Simulation summary

CuInS2 (0 1 0) (Pnma, orthorhombic), 9.5-Å-thick slab by DFT-PBEsol → IP 5.26 eV; vs measured: CuInS2 (I-42d): ionisation energy = 5.05 eV
In2GaP2Sb (1 0 0) (I-4m2, tetragonal), 6.3-Å-thick slab by DFT-HSE06 → IP 4.87 eV
MgZn5O6 (C2/m), (100) surface, 19.1 Å film by EV93 → IP 4.33 eV
CaPtH4, slab cut parallel to the (001) plane, ~10 Å thick, indexed on the ordered crystal's axes, outermost H replaced by F by HSE12 → IP 5.60 eV
SrGeF6 (1 1 0) (Fm-3m, cubic), 14.9-Å-thick slab by DFT-HSE06 → IP 9.51 eV
Ce2S3, (001) film, about 8 Å thick by DFT-r2SCAN → IP 3.77 eV
ZrSi2O6 (0 0 1) (C2/c, monoclinic), 10.2-Å-thick slab by DFT-r2SCAN → IP 6.90 eV
PbBrI (1 0 0) (Pnma, orthorhombic), 8.7-Å-thick slab by HSEsol → IP 6.44 eV
Sb4Se3Te3, Si on the Sb site (Si_{Sb}) (site 2 of 4) in a sheet, 1-in-8 replacement by DFT-r2SCAN (remark: doubtful) → IP 4.94 eV
BeHg3Te4 (1 0 0) (I-42m, tetragonal), 9.4-Å-thick slab by DFT-r2SCAN → IP 5.60 eV
SrHOBr (0 1 0) (C2/m, monoclinic), 8.5-Å-thick slab by MS1 → IP 6.05 eV
HgZn4STe4 (1 0 0) (Imm2, orthorhombic), 6.4-Å-thick slab by DFT-PBEsol → IP 5.35 eV